At the HSE06 hybrid DFT level, the Ta<sub>Hf</sub>-Sr<sub>Hf</sub> associate in baddeleyite-type HfO<sub>2</sub> (charge 0, spin 1/2, about C1 symmetry, nucleus: Sr with 7 O at 2.32 to 2.47 Å, part of the defect, 2.37 Å from the atom with the most spin) (remark: the isotropic part lacks core polarization) shows an isotropic ⁸⁷Sr hyperfine coupling a of -16.6 MHz and an axial ⁸⁷Sr hyperfine coupling b (A∥ = a + 2b) of -5.42 MHz.